compound & case & functional & remark & result \\
\hline
gaseous ZnEt2(NH3) & name: amminediethylzinc & G0W0@ωB97X-D3(BJ)//ωB97X-D3(BJ) & not checked against measurements & binding energy of occupied level 2, counted from the highest, with levels of like energy grouped 9.3 eV; binding energy of occupied level 3, counted from the highest, with levels of like energy grouped 11.7 eV; binding energy of occupied level 4, counted from the highest, with levels of like energy grouped 11.8 eV; binding energy of occupied level 5, counted from the highest, with levels of like energy grouped 12.0 eV; binding energy of occupied level 6, counted from the highest, with levels of like energy grouped 12.3 eV; binding energy of occupied level 7, counted from the highest, with levels of like energy grouped 12.5 eV \\
gaseous TeMePh & name: methyl(phenyl)tellurium & G0W0@ωB97X-D3(BJ)//ωB97X-D3(BJ) & not checked against measurements & binding energy of occupied level 2, counted from the highest, with levels of like energy grouped 9.3 eV; binding energy of occupied level 3, counted from the highest, with levels of like energy grouped 9.7 eV; binding energy of occupied level 4, counted from the highest, with levels of like energy grouped 10.4 eV; binding energy of occupied level 5, counted from the highest, with levels of like energy grouped 11.3 eV; binding energy of occupied level 6, counted from the highest, with levels of like energy grouped 12.3 eV; binding energy of occupied level 7, counted from the highest, with levels of like energy grouped 12.7 eV \\
gaseous In(SiH3)3 & name: tris(silyl)indium & G0W0@ωB97X-D3(BJ)//ωB97X-D3(BJ) & not checked against measurements & binding energy of occupied level 2, counted from the highest, with levels of like energy grouped 12.4 eV; binding energy of occupied level 3, counted from the highest, with levels of like energy grouped 13.1 eV; binding energy of occupied level 4, counted from the highest, with levels of like energy grouped 17.5 eV; binding energy of occupied level 5, counted from the highest, with levels of like energy grouped 17.9 eV; binding energy of occupied level 6, counted from the highest, with levels of like energy grouped 24.4 eV \\
gaseous [LiI]2 & name: lithium iodide dimer & G0W0@ωB97X-D3(BJ)//ωB97X-D3(BJ) & not checked against measurements & binding energy of occupied level 2, counted from the highest, with levels of like energy grouped 9.6 eV; binding energy of occupied level 3, counted from the highest, with levels of like energy grouped 9.7 eV; binding energy of occupied level 4, counted from the highest, with levels of like energy grouped 9.9 eV; binding energy of occupied level 5, counted from the highest, with levels of like energy grouped 10.8 eV; binding energy of occupied level 6, counted from the highest, with levels of like energy grouped 20.2 eV \\
gaseous InCl3(CO) & name: carbonyltrichloroindium & G0W0@ωB97X-D3(BJ)//ωB97X-D3(BJ) & not checked against measurements & binding energy of occupied level 2, counted from the highest, with levels of like energy grouped 11.9 eV; binding energy of occupied level 3, counted from the highest, with levels of like energy grouped 12.2 eV; binding energy of occupied level 4, counted from the highest, with levels of like energy grouped 13.0 eV; binding energy of occupied level 5, counted from the highest, with levels of like energy grouped 14.6 eV; binding energy of occupied level 6, counted from the highest, with levels of like energy grouped 17.0 eV; binding energy of occupied level 7, counted from the highest, with levels of like energy grouped 18.5 eV \\